Calculated properties

Measurements on unstrained V (bcc, Im-3m) find an electron–phonon coupling constant of 0.6. Within GGA-PBEsol, bcc V ((001)-plane biaxial strain: -1%) (remark: doubtful) is found to have a total EPC strength λ of 1.575.
zinc-blende BP (under biaxial strain of +2.4% in the (001) plane, other dimensions fixed) was studied in GGA-PBEsol, where its reciprocal of the direction-averaged inverse hole effective mass equals 0.266 mₑ, its strain energy equals 16.02 meV per atom and its mean in-plane stress σ∥ (positive = tensile) equals 9.330 GPa.
In experiments on unstrained GeO2 (rutile, P42/mnm), the transverse speed of sound is 4.9 km/s (298 K). In experiments on unstrained GeO2 (tetragonal, P42/mnm), the Debye temperature is 870 K. Within GGA-PBEsol, rutile GeO₂ ((001)-plane biaxial strain: +3%) is found to have an aggregate shear-wave velocity VS of 4.473 km/s and an elastic Debye temperature θD of 688.1 K.
Experiment gives AlSb (F-43m) a smallest direct gap of 2.15 eV. Within GW (G0W0 from PBE), AlSb in F-43m is found to have a calculated Eg^dir of 2.279 eV.